| compound | symmetry | method | result |
|---|---|---|---|
| orthorhombic ZrRhCu | Cmcm, #63 | DFT (r2SCAN) | Zr 4d orbital occupancy per atom 2.9; centre of gravity of the occupied Zr 4d states with respect to the Fermi energy -2.54 eV; Rh 4d orbital occupancy per atom 8.4; centre of gravity of the occupied Rh 4d states with respect to the Fermi energy -2.93 eV; Cu 3d orbital occupancy per atom 9.7; centre of gravity of the occupied Cu 3d states with respect to the Fermi energy -2.99 eV |
| monoclinic Zr$_{2}$ZnAs | P2$_{1}$/m, #11 | DFT (r2SCAN) | ρ × λ (worst axis) 39.2 ×10⁻¹⁶ Ω m² |